First-principles data

Compound	Symmetry	Method	Remark	Energy relative to the composition-weighted average of Co2HfSi2 and Co2HfGe2 in their I4/mmm forms [meV/atom]
Co4Hf2SiGe3	Amm2	HISS+SOC	doubtful: it includes the strain energy of another functional's geometry	-0.001